Q: What does HSE give for a (11-20)-oriented surface of calcium nitride in P-3m1 (5.8 Å film)?
A: The mean distance to the nearest neighbour is 2.295 Å, the distance between the film's outermost nuclei is 4.259 Å and the shortest distance between two atoms is 2.218 Å.

In the lab, ZnSe (F-43m) shows a formation enthalpy of -163.2 kJ/mol (298 K).
Q: What does r²SCAN give for zinc selenide in R3m?
A: The formation energy is -0.84 eV per atom.

Q: What does SevenNet-l3i5 (machine-learned potential) give for YRhPdZn in F-43m?
A: The longitudinal speed of sound in a polycrystal is 3.738 km/s, the transverse speed of sound in a polycrystal is 0.864 km/s and the elastic Debye temperature is 113.0 K.

Q: What does SevenNet-0 (machine-learned potential) give for ScFeC2 in P4/nmm?
A: The volume is 10.3 Å³ per atom.